compound, space group, functional, volume [Å^3/atom]
scandium sulfide (Sc₂S₃), #15, r²SCAN, 21.3
Al₂SeSBr₂, #2, optB88-vdW, 27.5
ordered Cs₀.₂₅Rb₀.₅K₀.₂₅H, #65, HSE06, 27.4
ZrCu₂Sn intermetallic, #225, mBEEF, 16.3
cesium gold mercury telluride (CsAuHgTe₂), #67, PET-OMAD-S (machine-learned potential), 35.6
magnesium ruthenium rhodium silicide (MgRuRhSi), #216, SevenNet-0 (machine-learned potential), 13.5
V4C3, Cmmm, SCAN+rVV10, 9.8
BaCa3BiTe2Br, Immm, r²SCAN, 35.6